DFT results

When K3C4S (R-3m, no. 166) is calculated with r2SCAN+rVV10, the polarization-dependent reflectance difference (1064 nm) is 79 points.

We ran r2SCAN+rVV10 on AlCuAgLiSe4 (I-4, no. 82) and found that its polarization-dependent reflectance difference (1064 nm) is 12 points.

When Mg2LiSbP (Cmcm, no. 63) (wavelength: 1064, thickness: 10) is calculated with DFT-r2SCAN, the polarization-dependent reflectance difference (1064 nm) is 89 points.

When Mg4Zr7N11 (C2/m) is calculated with r2SCAN+rVV10, the polarization-dependent reflectance difference (1064 nm) is 65 points.

When AgCuZnAlSe4 (I-4) is calculated with r2SCAN+rVV10, the polarization-dependent reflectance difference (1064 nm) is 46 points.